Crystal & Symmetry & Functional & Remark & E$_{form}$ [eV/atom] \\
\hline
ordered Cs$_{0.5}$Rb$_{0.5}$PF$_4$ & C2 & PBEsol+D3(BJ) & doubtful: it includes the strain energy of another functional's geometry & -2.5 \\